DFT results

Crystal & Symmetry & Case & Functional & Remark & Formation energy [eV/atom] & lab value \\
\hline
ZrPt$_3$Si$_3$Ge & Pm, #6 & - & vdW-DF-cx & doubtful: it includes the strain energy of another functional's geometry & -0.5 & - \\
CdZnGeO4 & Imma & - & GGA-PBE & doubtful: it includes the strain energy of another functional's geometry & -1.3 & - \\
TlAsF$_6$ & R-3, #148 & - & r²SCAN & - & -2.3 & - \\
Pb$_2$ZrTiO$_6$ & P4mm, #99 & - & GGA-PBEsol & - & -2.5 & - \\
AuCuSn2 & P-3m1 & - & GGA-PBEsol & - & -0.1 & - \\
Zr$_9$Fe$_7$Ga$_{14}$ & Fm-3m, #225 & - & GGA-PBE & - & -0.4 & - \\
HgGeSeTe & P4/mmm, #123 & - & LDA & - & -0.1 & - \\
Fe$_2$SbTe & P-6m2, #187 & - & LDA & doubtful: it includes the strain energy of another functional's geometry & 0.0 & - \\
B$_4$N$_3$As & P3m1, #156 & - & GGA-PBEsol & - & -0.4 & - \\
Re$_2$Al & I4/mmm, #139 & - & GGA-PBEsol & - & -0.2 & - \\
Na$_2$NI & P-6m2, #187 & - & rev-vdW-DF2 & doubtful: it includes the strain energy of another functional's geometry & -0.7 & - \\
cubic BaTiO$_3$ & Pm-3m, #221 & Pmmm initial structure & MACE-MPA-0+D3(BJ) (machine-learned potential) & - & -3.3 & BaTiO3 (P4mm): formation enthalpy = -1659.8 kJ/mol (298 K) \\